| formula | system | method | remark | result |
|---|---|---|---|---|
| monoclinic Ga2O3 | C–Ti complex (C_{O}–Ti_{Ga}), charge -1, on the O site with 4 Ga at 1.87 to 2.07 Å and the Ga site with 6 O at 1.94 to 2.07 Å, atom: C with 3 Ga at 1.88 to 2.00 Å and 1 Ti at 1.93 Å, part of the defect | r2SCAN | - | QTAIM atomic charge of C in the ground state -1.55 e |
| NH2/NH-terminated β-Si3N4(0001) (6.0 NH2 nm⁻², 6.0 NH nm⁻²) | band of the symmetric N-H stretch of weakly hydrogen-bonded NH2 bonded to Si (5 modes per cell) at the reacting site before the step N-MoF5* + NH3 → N-MoF4(NH2)* + HF (earlier: MoF6 binds at N-H and loses F as HF; one surface proton had also moved), 1.5 nm² supercell | PBEsol | such values missed their lab check in r2SCAN+rVV10 | intensity-weighted band centre (harmonic) 3407 cm⁻¹ |